Computed values

uptake of one C4H4O4 molecule by [TaO(OH)3(H2O)2](aq) to produce [Ta(C4H2O4)(OH)3(H2O)](aq) with loss of 2 H2O, ligand, in any protonation state: maleate by r2SCAN-D4/SMD//B3LYP-D4 with no outer waters (remark: not checked against measurements, and ωB97M-V/SMD's mean absolute error on binding constants is 8.1 log units) => log Keq at 25 °C 6.8
amorphous InGaZnO4, In atom (bonded to 5 O; to 6 O without the defect; 3.72 Å from the defect) at an O vacancy (charge +2; the missing O was bonded to 3 In and 1 Zn; nearest metals Zn at 1.7 Å, In at 2.2 Å, In at 2.3 Å, Ga at 3.1 Å and Ga at 3.3 Å) by LAK on r2SCAN geometries (remark: such values missed their lab check, which had only other elements; a learned potential made the glass; includes a lasting rearrangement of the glass) => C_Q (e²qQ/h) of ¹¹⁵In -310 MHz
rearranged form of fluorinated monoclinic ZrO2(-111), with F, after adsorbing 0.8 HF per nm², reaction HF(g) → HF(surface, split or whole), 1.33 nm² cell by rev-vdW-DF2//r2SCAN+rVV10 (remark: not checked against measurements; a rebuilt layer, which a real surface needn't reach) => mean energy of reaction for building up this coverage from zero -0.89 eV
Cu at the Ru(0001)/TiN(111) coincidence interface with Ti-terminated TiN, Ru replaced by a solute atom 1.2 Å from the interface, coverage one solute per 1.01 nm², 16 and 13 surface cells matched, relative rotation 13.9°, TiN strained 0.3% and 0.3% by r2SCAN (remark: not checked against measurements; an idealized interface, with no sites tried inside the TiN) => energy change on moving the solute from a substitutional site in bulk Ru to the segregation site -0.62 eV
gaseous FeBr(CO)2⁺, quintet, cation of: bromodicarbonyliron by ωB97X-D3(BJ) => ZPE 0.427 eV, lowest normal-mode frequency (harmonic) 40 1/cm, ω_max (harmonic) 2350 1/cm
pristine CoSi2(111) terminated by a complete Si–Co–Si triple layer, Sn atom (in C6H18N3Sn; bonded to 3 N, and to Co and 2 Si of the surface) of reacted Sn(NMe2)4 (split into C6H18N3Sn (on Co and Si) and C2H6N (on Si)), surface coverage 0.91 nm⁻² by r2SCAN on r2SCAN+rVV10 geometries (remark: other products may be lower) => initial-state Bader charge of Sn (no core hole) 1.37 e, final-state Bader charge of Sn, including the core-hole charge 1.34 e, adsorbate Bader electron gain in the core-hole state (overstates charge transfer) 0.93
the reaction AlH2(N(CH3)3)* → AlH(N(CH3)3)* + H* on Ni(111) by r2SCAN+rVV10//rev-vdW-DF2 (remark: the same calculation in rev-vdW-DF2 missed its lab check) => intrinsic activation energy of the surface step, from the adsorbed reactant 0.06 eV
gaseous SiF2(NEtMe), name: (ethylmethylamido)difluorosilicon by B2GP-PLYP-D3(BJ)//ωB97X-D3(BJ) (remark: not checked against measurements) => vertical ionization energy 8.09 eV, adiabatic ionization energy 6.96 eV, electron affinity at the fixed neutral geometry 0.80 eV, adiabatic electron affinity (AEA) 1.67 eV, vertical detachment energy of the anion 2.58 eV
1T-ZrS2 monolayer, free-standing, with one top-side S point vacancy and one Ta atom, adsorbed from above, 47-atom sheet supercell by r2SCAN+rVV10 => top filled electronic level, measured from the vacuum level on the side where the atom sits -5.41 eV, LUMO level, with the atom-side vacuum level as zero -4.84 eV
an isolated pair of neutral V and Mn atoms, lowest electronic state found, head-on collision, by centre-of-mass energy by scalar-relativistic LDA (remark: not checked against measurements) => distance of closest approach r0 at E = 1 eV 1.284 Å, distance of closest approach r0 at E = 3 eV 1.252 Å, distance of closest approach r0 at E = 10 eV 1.173 Å, distance of closest approach r0 at E = 30 eV 1.049 Å, distance of closest approach r0 at E = 100 eV 0.862 Å, distance of closest approach r0 at E = 300 eV 0.683 Å
Al2O3 with an amorphous structure, one H2O molecule, at the top of the barrier in one periodic cell's bottleneck, closest contact 1.87 Å between H of the gas and O of the glass, opening centred 1.7 Å from the nearest atom of the undisturbed structure by r2SCAN+rVV10 (remark: a learned potential made the glass; for the intact gas, which may also react with the glass; the gas reacts beyond the saddle; a lower path may be missing) => highest harmonic vibrational wavenumber of the guest in the rigid glass 3640 1/cm, 2nd highest guest harmonic frequency in the frozen-host approximation 3200 1/cm, 3rd highest harmonic frequency of the guest (host atoms fixed) 1380 1/cm, 4th highest harmonic vibrational wavenumber of the guest in the rigid glass 1370 1/cm, 5th highest harmonic vibrational wavenumber of the guest in the rigid glass 990 1/cm, 6th highest harmonic vibrational wavenumber of the guest in the rigid glass 500 1/cm
reaction Ir(acac)(CO)2(g) + 10 H2O(g) → Ir(s) + 7 CO2(g) + 27/2 H2(g), acac: acetylacetonate by CCSD(T) with measured sublimation enthalpies => reaction enthalpy at 298 K 3.94 eV
cubic AlSb (No. 216), As-for-Al substitution, charge q = 0, n_def = 1×10²⁰ cm⁻³ by HSE06 (partly with r2SCAN force constants) + T-matrix and Boltzmann transport (remark: the same calculation in r2SCAN missed its lab check; from a small supercell, whose images affect the defect strongly) => kL (T = 200 K) 25.9 W m-1 K-1, kL (T = 400 K) 16.9 W m-1 K-1, kL (T = 600 K) 12.6 W m-1 K-1
H-covered Si(110) surface, apart from the reacting sites, reaction I* + H* → HI(g) (recombinative desorption) at two bonded surface atoms (Ge-I and Ge-H), surface cell area 1.25 nm² by RPBE//r2SCAN+rVV10 (remark: not checked against measurements) => E_rxn to fully separated products 1.59 eV, energy change of reaction up to the adsorbed products 1.71 eV, energy of desorption of the gaseous product -0.12 eV
gaseous Ir(CO)(N2), name: carbonyl(dinitrogen)iridium by B2GP-PLYP-D3(BJ)//ωB97X-D3(BJ) (remark: not checked against measurements; includes a large, rough spin-orbit shift) => electron affinity at the fixed neutral geometry 1.45 eV, adiabatic electron affinity (AEA) 1.89 eV, vertical detachment energy of the anion 2.29 eV
elementary step Mo(NH)Cl* → Mo(NH)* + Cl* on β-Mo2N(001) (Mo/N termination) by optB88-vdW//rev-vdW-DF2 (remark: the same calculation in rev-vdW-DF2 missed its lab check) => intrinsic activation energy of the surface step, from the adsorbed reactant 0.98 eV